## ordered Ga0.4Al0.6As (space group Cm, no. 8), -1.6% [100] uniaxial strain
GFN1-xTB (tight binding) results
atomic volume: 22 Å³ per atom